1. hcp Au [P63/mmc], (11-20) surface, 7.2 Å film: PET-OMat-S (machine-learned potential) surface formation energy 0.85 J m⁻²; vs observed: Au (Fm-3m): mean surface energy = 1.41 J/m² (at melting point, in vacuum, zero creep)
2. θ-Al2Cu [I4/mcm], (101) surface, 3.8 Å film: r²SCAN surface formation energy 1.26 J m⁻²
3. CoPTe [No. 14], (100) surface, slab thickness = 11.5 Å: r²SCAN (remark: doubtful: it includes the strain energy of another functional's geometry) surface formation energy 0.42 J m⁻²
4. CaLaCo4Ge4 [No. 123], (101) surface, slab thickness = 14.8 Å: PBEsol surface formation energy 1.62 J m⁻²
5. Fe2Ni7 [No. 162], (0001) surface, slab thickness = 6.0 Å: PBEsol surface formation energy 2.20 J m⁻²
6. In2Ga2STe3 [No. 160], (11-20) surface, slab thickness = 8.3 Å: PBEsol surface formation energy 0.26 J m⁻²
7. BeCN2 [I-4m2], (100) surface, 8.9 Å film: r²SCAN surface formation energy 0.51 J m⁻²
8. V2RhPd2 [No. 139], (110) surface, slab thickness = 5.7 Å: PBEsol surface formation energy 2.55 J m⁻²
9. BaCu2GaS4 [No. 121], (100) surface, slab thickness = 12.7 Å: r²SCAN surface formation energy 0.32 J m⁻²
10. LaZnSi [No. 109], (110) surface, slab thickness = 7.5 Å: HSE06 (remark: doubtful: it includes the strain energy of another functional's geometry) surface formation energy 1.17 J m⁻²
11. SrScCuSSe2 [No. 63], (110) surface, slab thickness = 3.7 Å: PBEsol surface formation energy 0.77 J m⁻²
12. Sc2HfIn [No. 123], (110) surface, slab thickness = 9.2 Å: HSE06 (remark: doubtful: it includes the strain energy of another functional's geometry) surface formation energy 1.24 J m⁻²